First-principles data

Formula & Symmetry & System & Functional & Remark & Result \\
\hline
Li$_2$Mg$_2$SbBi & P4mm & - & PBEsol & without LO-TO splitting & highest zone-center phonon 306 cm-1 \\
GaMoO$_4$F & P4/nmm & at 4 GPa & PBEsol & - & lowest optical phonon at the zone centre (negative if imaginary) -105.7 cm⁻¹ \\
Cd$_3$Hg$_2$S$_4$Te & Imm2 & - & HSE06 & - & formation energy -0.53 eV/atom \\
LaHgAsO & P4/nmm & - & HSE06 & - & density 8.600 g/cm³; mean distance to the nearest neighbour 2.600 Å; lattice constant a 4.243 Å; lattice constant c 9.233 Å; mean distance from the Hg site to its 8 nearest neighbours 2.895 Å \\